Simulation summary

DFT-PBEsol predicts that stannite-type Ag2ZnSnS4 has an average volume per atom of 22.2 Å3/atom. DFT-PBEsol gives monoclinic La3YSc2Se3S3 (space group Cm) an average volume per atom of 22.5 Å3/atom.